Simulation summary

formula & symmetry & case & method & remark & result \\
\hline
polar orthorhombic (Pca21) Hf$_{0.5}$Zr$_{0.5}$O$_2$ with La on 6.25% of the cation sites and compensating vacancies on 1.56% of the O sites & - & one Hf$_{15}$Zr$_{15}$La$_2$O$_{63}$ quasi-random supercell as a single-domain (111) film, equibiaxial strain of 0%, Voigt axes set with 1 on the long axis and 3 on the polarization vector counted from the fluorite structure & r²SCAN+rVV10 & not checked against measurements & elastic stiffness constant C$_{11}$ 357 GPa; elastic stiffness constant C$_{22}$ 364 GPa; elastic stiffness constant C$_{33}$ 365 GPa; elastic stiffness constant C$_{23}$ 124 GPa; elastic stiffness constant C$_{13}$ 111 GPa; elastic stiffness constant C$_{12}$ 139 GPa \\
amorphous In-Ga-Zn oxide (In:Ga:Zn = 1:4:1) & - & Ga atom (bonded to 4 O; 2.82 Å from the defect) at interstitial H (charge +1; as a hydroxyl; nearest metals In at 2.4 Å, Ga at 2.5 Å, Ga at 2.6 Å, Ga at 2.8 Å and Ga at 3.0 Å) & HSE06 on r²SCAN geometries & such values missed their lab check; a learned potential made the glass & C_Q(⁷¹Ga) -18.1 MHz \\
oxidative addition of CH$_4$ to Rh(acac)(CO) to form RhH(acac)(CH$_3$)(CO) in the gas phase & - & acac: acetylacetonate & r²SCAN-D4//ωB97X-D3(BJ) & the same calculation in ωB97M-V missed its lab check on transition metals' reaction enthalpies; a species has a lower, rearranged form & 298 K reaction enthalpy -53.4 kJ/mol \\
bare Ru(0001) slab & - & methoxo(methyl)bis(methylcyclopentadienyl)hafnium adsorbed on a full inhibitor layer of butanethiol (bound by BuSH → C4H9S* + ½ H2; 5.7 per nm²), less one molecule per cell,, 1.57 nm² supercell & r²SCAN+rVV10 & not checked against measurements & adsorption energy of the intact molecule, negative when bound -0.77 eV \\
C-type Y$_2$O$_3$ & - & vacancy–N complex ($\mathrm{V_{O}}$–$\mathrm{N_{O}}$), charge +1, atom: O with 4 Y at 2.23 to 2.40 Å, 2.8 Å from the defect & HSE06 ΔSCF on r²SCAN geometries & such values missed their lab check & O 1s binding energy shift with respect to the pristine bulk 0.56 eV \\
4H-SiC & - & Ge on the C site, 4H, hexagonal C site, charge state +1, 1 unpaired electron, defect concentration 1×10²⁰ cm⁻³, free-carrier scattering neglected & HSE06 (partly with r²SCAN force constants) + T-matrix and Boltzmann transport & the same calculation in r2SCAN missed its lab check on dopants that give free carriers; the defect's scattering is probably a little low; leaves out scattering by the defect's spin or reorientation; rough, as its electronic state depends on the k-points; the force constants are rough & lattice thermal conductivity perpendicular to the c axis at 300 K 145 W m-1 K-1; lattice thermal conductivity along the c axis at 300 K 142 W m-1 K-1 \\
transition state of the gas-phase reaction HfCpCl3 + SiH(OSiH3)3 → HfHCpCl2 + SiCl(OSiH3)3 & - & singlet path; second reactant: a molecular model of a hydride; surface modeled: silica & ωB97X-D3(BJ) & another of the model's groups binds in the highest saddle, which may lie too low & imaginary frequency ν‡ (absolute value) 72 cm^-1; r(Hf–Si) for the extra bond linking the two reactants 2.85 Å; Mayer bond order (MBO) of the additional Hf–Si bond linking the reactants 0.23; r(Hf–O) for the extra bond linking the two reactants 2.29 Å; Mayer bond order (MBO) of the additional Hf–O bond linking the reactants 0.31; Σq_Hirshfeld (atoms of reactant 1) 0.05 e \\
borophosphosilicate glass (Si$_{28}$B$_6$P$_4$O$_{75}$, B:P:Si = 3:2:14) & - & reaction P=O + HF → P(F)-OH of one molecule with one P=O bond, at a 1.45 Å bond chosen as representative, where the P under attack has four O neighbors at 1.45, 1.54, 1.57 and 1.60 Å and the O of the double bond is bonded to 1 P & PBE0-D3(BJ) on r²SCAN+rVV10 geometries & not checked against measurements; the glass is a bond-switching model & E(pre-reaction complex) − E(empty glass) − E(free molecule) -0.15 eV \\
surface reaction MoHO$_2$F_ads → MoO$_2$F_ads + H_ads on single-crystal Mo(110) & - & - & harmonic transition-state theory on RPBE//rev-vdW-DF2 & - & log10 k$_{fwd}$ (s⁻¹) at 200 °C 11.5; log10 k$_{fwd}$ (s⁻¹) at 300 °C 11.9; log10 k$_{fwd}$ (s⁻¹) at 400 °C 12.1; log10 of the backward rate constant in site⁻¹ s⁻¹ at 300 °C and unit coverages 9.8 \\
bare W(110) slab & - & reaction HfI4 → HfI3* + I* at a full inhibitor layer of bis(dimethylamino)dimethylsilane (bound by SiMe2(NMe2)2 → SiC4H12N* + C2H6N*; 1.3 per nm²), at a gas pressure of 10 Pa, in a 1.48 nm² simulation cell & transition-state theory on optB88-vdW//r²SCAN+rVV10 & not checked against measurements; from a constrained structure, not a true saddle; the inhibitors move aside, over an unknown barrier; the rate leaves out the wait in a deeper state, so may be far too fast; the top may be a constrained point on the way into the layer; with estimated vibrations & base-10 logarithm of the unimolecular rate constant from the adsorbed state in s⁻¹ at 250 °C -1.4 \\
H$_2$ on Zn-precovered Ir(111) (15.5 Zn/nm²) & - & surface cell area 1.03 nm² & optB88-vdW//rev-vdW-DF2 & the same calculation in rev-vdW-DF2 missed its lab check on clean surfaces & adsorption energy ΔE$_{ads}$ (exothermic negative) -0.05 eV; ΔΔE_ads vs. clean surface (positive = weaker binding) 0.01 eV \\
Cu$_2$O(100) with 5.6×10¹⁴ cm⁻² bridging OH (copper native oxide model) & - & reaction [C6H6N]* + MoCl5 → Cl* + [C6H6N]MoCl4 at a full inhibitor layer of aniline (bound by aniline + OH* → C6H6N* + H2O; 4.2 per nm²), less one molecule per cell,, 1.43 nm² supercell & optB88-vdW//r²SCAN+rVV10 & not checked against measurements & reaction energy with the products still adsorbed, referenced to the separated reactants -0.83 eV; reaction energy including product desorption, relative to the separated reactants -0.30 eV \\
interstitial F in amorphous InGaZnO4 of low density (5.24 g/cm³) & - & at a site where it rests at charge -1 as a fluoride ion, with F bonded to Zn at 2.13 Å, Zn at 2.17 Å, In at 2.28 Å, Fermi level at the conduction band minimum, against ½F2 & HSE06 (relaxed in HSE06) & a learned potential made the glass; not checked against measurements; one site in one model & E$_f$ (q = -1) -3.14 eV \\
AlN(0001) with 0.75 ML NH$_2$ + 0.25 ML NH$_3$ on the surface Al atoms & - & reaction N-H* + SiMe3(NMe2) → N-SiMe3* + HNMe2 (SiMe3(NMe2) = (dimethylamino)trimethylsilane), 1.00 nm² supercell & ωB97M-V//r²SCAN+rVV10 & r2SCAN+rVV10 missed its lab check on barriers; a lower path may exist; the polar slab has an unscreened field & reaction barrier from the adsorbed state 2.67 eV; transition-state level, with the zero of energy at the separated reactants 2.00 eV \\
O-O dimer formed by self-trapped holes (peroxide, defect charge +2) in a-Ga$_2$O$_3$ & - & on atoms within a few Å of an O site at the top of the valence band, originally bonded to Ga at 1.78 Å, Ga at 1.78 Å, Fermi level at the conduction band minimum, against the perfect film & DFT-r2SCAN & a learned potential made the glass; not checked against measurements, and a related check on crystals missed; one site in one model & E$_f$ (q = +2) 4.88 eV \\
gas-phase reaction MoO$_2$F$_2$ + HCOOH → MoO$_2$(HCOO)F + HF & - & - & ωB97X-D3(BJ) & - & length of the newly formed Mo–O bond in the first product 2.14 Å; Mayer bond order of the new Mo-O bond in the first product 0.97; Hirshfeld stockholder charge on the first product's molybdenum atom 1.02 e; H-F distance (new bond, second product) 0.93 Å; Mayer bond order between the newly bonded H and F atoms in the second product 0.97 \\
the gas-phase dissociative ionization e⁻ + B(SiH3)2 → B(SiH3) + SiH3⁺ + 2 e⁻ & - & - & r²SCAN-D4//ωB97X-D3(BJ) & not checked against measurements; a structure keeps a stray imaginary mode & thermodynamic energy threshold E$_{thr}$ at 0 K 11.73 eV \\
bare NiAl(110) & - & Cl atom (bonded to Al and 2 Ni of the surface) of reacted GaCl3 (split into Cl2Ga (on Al and Ni) and Cl (on Al and Ni)), coverage 1.08 per nm² & r²SCAN+rVV10 & other products may be lower & chlorine–aluminum bond distance to the surface 2.31 Å; minimum Cl–Ni bond distance to the substrate 2.45 Å; maximum bond length r$_{max}$(Cl–Ni_surf) 2.47 Å; height relative to the topmost heavy atom of the surface before adsorption 1.7 Å \\
the reaction SiCl4* → SiCl3* + Cl* on Si-terminated MnP-type RhSi(011) (axes b < a < c) & - & - & optB88-vdW//rev-vdW-DF2 & not checked against measurements & reaction energy for separately adsorbed reactants and products -1.32 eV \\
conversion of adsorbed Cp to adsorbed CHCHCHCHCH on Co(0001) & - & - & rev-vdW-DF2 & this method missed its lab check & activation energy from the adsorbed reactant 0.79 eV \\
gaseous NiCl2⁺ & - & doublet, cation of: nickel dichloride & PBE0-D3(BJ)//ωB97X-D3(BJ) & a ground state's spin is unsure & quartet–doublet electronic energy gap (E$_Q$ − E$_D$) -0.19 eV \\
aqueous Si(GeH$_3$)(OH)$_2$-GeH$_3$ + HF$_2$⁻ reaction (Si–Ge cleavage, SiGe cluster model) & - & 3 additional explicit H₂O, etchant at 1 mol L⁻¹, associative reaction path & ωB97M-V/C-PCM//B3LYP-D4 & this method missed its lab check & G(product complex) − G(separated reactants) at 25 °C -88.0 kJ/mol \\
Ge & - & substitutional S, total spin moment of 0 μB in the +2 charge state and 1 μB in the +1 charge state & DFT-HSE06 & such values missed their lab check & free-to-bound emission linewidth at 0 K (electron capture in charge state +2) 0.05 eV; free-to-bound emission linewidth at 0 K (hole capture in charge state +1) 0.05 eV \\
In-Zn-O in the amorphous phase (In:Zn at. ratio 1:2) & - & In atom (neighbours O at 2.18, 2.21, 2.24 and 2.36 Å; H at 2.04 Å; nearest metal Zn at 2.98 Å; 2.04 Å from the defect) with the most spin in its sphere at an O vacancy holding one H (charge 0; as H on metal; the missing O was bonded to 1 In and 2 Zn; nearest metals Zn at 1.8 Å, Zn at 2.0 Å, In at 2.1 Å, In at 3.2 Å and Zn at 3.3 Å) & LAK on r²SCAN geometries & not checked against measurements; a learned potential made the glass; it may ionize in a larger cell; the isotropic part lacks core polarization; this form is never the stable one in HSE06 & ¹¹⁵In isotropic hyperfine coupling constant 2312 MHz; A$_{min}$(¹¹⁵In) (hyperfine principal value of smallest magnitude) 2258 MHz; ¹¹⁵In A-tensor principal value (middle by absolute value) 2264 MHz; ¹¹⁵In hyperfine interaction along the principal axis of strongest coupling 2414 MHz \\
aqueous cleavage of the Si-O bond of SiF2-O in the ring SiF2O(SiH2O)4 (a cluster model of SiO2) by F⁻ & - & 3 additional explicit H₂O, etchant at 1 mol L⁻¹, associative reaction path & LC-ωPBE-D3(BJ)/SMD//B3LYP-D4 & this method missed its lab check & G(product complex) − G(separated reactants) at 25 °C 0.6 kJ/mol \\
gas-phase reaction Zr(NMe2)4(C2H4) → Zr(NMe2)4 + C2H4 & - & - & ωB97M-V//PBE0-D3(BJ) & not checked against measurements; a ligand is only loosely held & BDE at 298 K 12.9 kJ/mol; Δ$_r$G (298 K, 1 bar) -24 kJ/mol; Δ$_r$G (500 K, 1 bar) -52 kJ/mol; Δ$_r$G (700 K, 1 bar) -80 kJ/mol \\
amorphous Al$_2$O$_3$ with 7.2 OH/nm² & - & reaction MoCl5 → MoCl4* + Cl* at a full inhibitor layer of iodoethane (bound by EtI + H* → C2H5* + HI; 4.5 per nm²), less one molecule per cell,, 1.11 nm² supercell & optB88-vdW//r²SCAN+rVV10 & not checked against measurements; a higher saddle may lie on the way; an unconfirmed saddle; one patch of a glass that a learned potential made; the slab has a lower form & transition-state level, with the zero of energy at the separated reactants -0.39 eV; reaction barrier from the adsorbed state 0.48 eV; shift of the transition-state energy by the inhibitor, inhibited less uninhibited surface, each at its best site 1.19 eV \\
low quartz (SiO$_2$) & - & Sb on the Si site, total spin moment of 0 μB in the +1 charge state and 1 μB in the 0 charge state & HISS & one vibration describes it poorly; such barriers missed their lab check, and real ones can be far lower & classical h⁺ capture barrier (CCD curve crossing, q$_{initial}$ = 0) 0.97 eV; Marcus-theory energy barrier to hole capture, initial charge 0 0.67 eV \\
asymmetric 35.4° grain boundary (1 -4 1)/(-11 -4 5) (Σ27) in fcc Cu & - & - & r²SCAN + Landauer transport & this method missed its lab check & resistance-area product 0.167 fΩ m²; mean reflection coefficient for electrons 15.9 %; Landauer conductance divided by cross-sectional area 0.9511 ×10¹⁵ S/m² \\
initially clean TiN(100) with 2.8 nm⁻² of N replaced, each by 2 O & - & 0.71 nm² surface cell & rev-vdW-DF2//r²SCAN+rVV10 & a rebuilt layer, which a real surface needn't reach & electron work function 5.32 eV; work function change upon surface modification 2.13 eV \\
180° domain wall lying on (11-20) in R3c LiTaO$_3$ & - & Y domain wall, ε$_{xx}$ = ε$_{yy}$ = +1% with z along the polar axis & LDA on r²SCAN+rVV10 geometries & not checked against measurements & domain wall formation energy (DWE) 59 mJ/m²; domain-wall migration barrier per unit area 21.3 mJ/m² \\
HfBe2 & P6/mmm & - & r²SCAN+SOC & not checked against measurements; the lattice has imaginary phonons at 295 K in one or more functionals & resistivity–mean free path product for transport along a, constant-λ approximation 10.7 ×10⁻¹⁶ Ω m²; ρλ along the c axis at constant λ 7.00 ×10⁻¹⁶ Ω m²; orientation-averaged ρ₀λ figure of merit in the constant-mean-free-path approximation 9.09 ×10⁻¹⁶ Ω m² \\